DFT results

AuZnInSe3 (space group Cm), P1 order with 57% unlike pairs
functional: r2SCAN meta-GGA
remark: doubtful: it includes the strain energy of another functional's geometry
formation energy: -0.5 eV/atom

FePtZnCu (space group I-4m2)
functional: vdW-DF2
formation energy: -0.1 eV/atom

monoclinic Ru2Mo5 (space group C2/m)
functional: r2SCAN meta-GGA
formation energy: 0.2 eV/atom

Ag3POSe3 (space group Cm)
functional: DFT (PBEsol)
formation energy: -0.3 eV/atom

orthorhombic manganese diselenide (space group Cmmm)
functional: HSE06 hybrid DFT
formation energy: -0.2 eV/atom
lab value: MnSe2 (Pa-3): formation enthalpy = -180.5 kJ/mol (single crystal, 298.15 K, recalculated from 630-760 K with estimated heat capacity, emf)

trigonal indium selenide bromide (space group P3m1)
functional: vdW-DF3-opt2
formation energy: -0.8 eV/atom

tetragonal CuCo2Ta3 (space group P4/mmm)
functional: RPA@r2SCAN
formation energy: 0.0 eV/atom

tetragonal CuCoTi6 (space group I4/mmm)
functional: r2SCAN+rVV10
formation energy: -0.1 eV/atom

1T-tantalum disulfide
functional: PET-OMat-S (machine-learned potential)
remark: doubtful: it includes the strain energy of another functional's geometry
formation energy: -1.0 eV/atom
lab value: TaS2 (phase not stated): formation enthalpy = -354 kJ/mol (298.15 K)

trigonal Bi2Ti3ScP2 (space group P3m1)
functional: HSE06 hybrid DFT
remark: doubtful: it includes the strain energy of another functional's geometry
formation energy: -0.9 eV/atom

monoclinic ordered InGaTe1.5S1.5 (space group Cm)
functional: r2SCAN meta-GGA
remark: doubtful: it includes the strain energy of another functional's geometry
formation energy: -0.5 eV/atom

monoclinic Al7Fe2Mn2 (space group C2/m)
functional: BEEF-vdW
remark: doubtful
formation energy: -0.3 eV/atom